[r²SCAN+rVV10] otherwise clean Si(001)-2×1, with one Sb atom just under the site, reaction H* + H* → H2(g) (recombinative desorption) at neighbouring atoms of two dimers in one row (Si-H and Si-H), 2.36 nm² cell: d(H–H) at the TS (bond formed) = 0.81 Å, TS bond length of the shorter of the two Si–H bonds that are cleaved = 2.16 Å, TS bond length of the longer of the two Si–H bonds that are cleaved = 2.23 Å, lower limit of the transition-state imaginary frequency = 193 1/cm
[r²SCAN+rVV10] Si(001)-(2×1):Cl surface, apart from the reacting sites, reaction H* + H* → H2(g) (recombinative desorption) at the two atoms of one dimer (Si-H and Si-H), periodic surface cell, 2.36 nm²: d(H–H) at the TS (bond formed) = 0.98 Å, TS bond length of the shorter of the two Si–H bonds that are cleaved = 1.67 Å, TS bond length of the longer of the two Si–H bonds that are cleaved = 2.10 Å, lower limit of the transition-state imaginary frequency = 899 1/cm
[r²SCAN+rVV10] otherwise clean Si(001)-(2×1) with rebonded SB step edges, reaction H* + H* → H2(g) (recombinative desorption) at the two atoms of the upper terrace's last dimer (Si-H and Ge-H), periodic surface cell, 4.73 nm² (remark: the steps were kept buckled, though a level form with spins is lower in some methods): d(H–H) at the TS (bond formed) = 0.97 Å, d(Si–H) at the TS (bond cleaved) = 1.67 Å, d(Ge–H) at the TS (bond cleaved) = 2.13 Å, lower limit of the transition-state imaginary frequency = 752 1/cm
[r²SCAN+rVV10] amorphous Si2N2O functionalized with NH2 at 1.7/nm², OH at 3.4/nm² and NH at 3.4/nm², reaction N-H* + GeH4 → N-GeH3* + H2, simulation cell cross-section 1.18 nm² (remark: one patch of a glass that a learned potential made; the slab has a lower form): H-H separation at the saddle point (bond formed in the reaction) = 1.82 Å, dTS(Ge–N) of the bond formed in the reaction = 1.99 Å, dTS(N–H) of the bond cleaved in the reaction = 1.04 Å, dTS(Ge–H) of the bond cleaved in the reaction = 2.28 Å, TS imaginary frequency (lower bound) = 375 1/cm
[r²SCAN+rVV10] Co(0001) surface, no adsorbates or surface termination groups, reaction H2 → H* + H* (dissociative adsorption), periodic surface cell, 0.84 nm²: TS bond length of the H–H bond that is cleaved = 1.16 Å, lower limit of the transition-state imaginary frequency = 880 1/cm
[r²SCAN+rVV10] otherwise clean Ge(001)-2×1, reaction SiH2* → Si* + H2(g) (elimination from an adsorbed fragment; the group's H leaves with one of its own H atoms) bridging neighbouring atoms of two dimers in one row (Ge and Ge), 2.56 nm² cell: d(H–H) at the TS (bond formed) = 1.06 Å, TS bond length of the shorter of the two Si–H bonds that are cleaved = 1.59 Å, TS bond length of the longer of the two Si–H bonds that are cleaved = 1.65 Å, lower limit of the transition-state imaginary frequency = 971 1/cm
[r²SCAN+rVV10] methylated amorphous SiO2 (a model of SiOCH), with 2.8 Si-CH3 and 1.4 OH per nm², reaction O-H* + SiHCl3 → O-SiCl3* + H2, 1.45 nm² cell (remark: one patch of a glass that a learned potential made; the slab may have a lower form): H-H separation at the saddle point (bond formed in the reaction) = 1.16 Å, dTS(Si–O) of the bond formed in the reaction = 1.78 Å, dTS(O–H) of the bond cleaved in the reaction = 1.12 Å, dTS(Si–H) of the bond cleaved in the reaction = 1.65 Å, TS imaginary frequency (lower bound) = 1168 1/cm
[r²SCAN+rVV10] otherwise H-covered GaN(0001), reaction CH3* + H* → CH2* + H2(g) (elimination from an adsorbed fragment; the group's H leaves with the other site's H) at two neighbouring top atoms (Ga-CH3 and Ga-H), H on three top atoms in four, 1.05 nm² cell: d(H–H) at the TS (bond formed) = 0.91 Å, d(C–H) at the TS (bond cleaved) = 1.58 Å, d(Ga–H) at the TS (bond cleaved) = 1.74 Å, lower limit of the transition-state imaginary frequency = 755 1/cm
[r²SCAN+rVV10] amorphous Al2O3 surface bearing 7.2 OH groups per nm², reaction O-H* + SiH3Me → O-SiH2Me* + H2 (SiH3Me = methylsilane), simulation cell cross-section 1.11 nm² (remark: one patch of a glass that a learned potential made; other bonds change too; the slab has a lower form): H-H separation at the saddle point (bond formed in the reaction) = 1.00 Å, dTS(Si–O) of the bond formed in the reaction = 1.66 Å, dTS(O–H) of the bond cleaved in the reaction = 1.21 Å, dTS(Si–H) of the bond cleaved in the reaction = 1.72 Å, TS imaginary frequency (lower bound) = 464 1/cm, zero-point energy correction to the transition-state energy relative to the separated reactants = -0.01 eV
[r²SCAN+rVV10] otherwise hydrogen-terminated 4H-SiC(000-1) surface, reaction CH3* + H* → CH2* + H2(g) (elimination from an adsorbed fragment; the group's H leaves with the other site's H) at two neighbouring top atoms (C-CH3 and C-H), slab area 0.98 nm² per cell: H-H distance at the transition state (a bond that the reaction forms) = 0.78 Å, C-H distance at the transition state (a bond that the reaction breaks, shorter of two) = 2.04 Å, C-H distance at the transition state (a bond that the reaction breaks, longer of two) = 2.23 Å, lower limit of the transition-state imaginary vibrational frequency = 377 1/cm
[r²SCAN+rVV10] β-Si3N4(0001) with 6.0 NH2 and 6.0 NH per nm², reaction N-H* + B2H6 → N-B2H5* + H2 (first ligand exchange), 1.50 nm² cell (remark: other bonds change too; the saddle covers only a later part of the step): d(H–H) at the TS (bond formed) = 0.84 Å, d(B–N) at the TS (bond formed) = 1.44 Å, d(N–H) at the TS (bond cleaved) = 1.64 Å, d(B–H) at the TS (bond cleaved) = 1.54 Å, lower limit of the transition-state imaginary frequency = 465 1/cm
[r²SCAN+rVV10] otherwise clean Si0.75Ge0.25(001)-2×1, strained to the lattice of Si (−1.0%), reaction H* + H* → H2(g) (recombinative desorption) at neighbouring atoms of two dimers in one row (Ge-H and Ge-H), 2.36 nm² cell (remark: one random arrangement of the alloy): d(H–H) at the TS (bond formed) = 1.04 Å, TS bond length of the shorter of the two Ge–H bonds that are cleaved = 1.81 Å, TS bond length of the longer of the two Ge–H bonds that are cleaved = 1.83 Å, lower limit of the transition-state imaginary frequency = 899 1/cm
[r²SCAN+rVV10] otherwise clean In0.5Ga0.5P(110) surface, reaction H* + H* → H2(g) (recombinative desorption) at two bonded surface atoms (Ga-H and P-H), periodic surface cell, 1.36 nm² (remark: one random arrangement of the alloy): d(H–H) at the TS (bond formed) = 1.17 Å, d(Ga–H) at the TS (bond cleaved) = 1.68 Å, d(P–H) at the TS (bond cleaved) = 1.70 Å, lower limit of the transition-state imaginary frequency = 1125 1/cm
[r²SCAN+rVV10] H-terminated Si(001)-(2×1) with a single As atom as the dimer partner of the first atom, reaction H* + H* → H2(g) (recombinative desorption) at neighbouring atoms of two dimers in one row (Si-H and Si-H), no As–H bond, A = 2.36 nm²: d(H–H) at the TS (bond formed) = 0.80 Å, TS bond length of the shorter of the two Si–H bonds that are cleaved = 2.29 Å, TS bond length of the longer of the two Si–H bonds that are cleaved = 2.31 Å, lower limit of the transition-state imaginary frequency = 307 1/cm
[r²SCAN+rVV10] H-covered Ge(110), reaction H* + H* → H2(g) (recombinative desorption) at two bonded surface atoms (Ge-H and Sn-H), 1.36 nm² cell (remark: the surface rearranged as it relaxed): d(H–H) at the TS (bond formed) = 1.19 Å, d(Ge–H) at the TS (bond cleaved) = 1.67 Å, d(Sn–H) at the TS (bond cleaved) = 2.37 Å, lower limit of the transition-state imaginary frequency = 1205 1/cm
[r²SCAN+rVV10] H-covered Si(001)-2×1, with one Sn atom as the first atom's partner in its dimer, reaction H* + H* → H2(g) (recombinative desorption) at neighbouring atoms of two dimers in one row (Si-H and Si-H), 2.36 nm² cell: d(H–H) at the TS (bond formed) = 0.81 Å, TS bond length of the shorter of the two Si–H bonds that are cleaved = 2.26 Å, TS bond length of the longer of the two Si–H bonds that are cleaved = 2.26 Å, lower limit of the transition-state imaginary frequency = 335 1/cm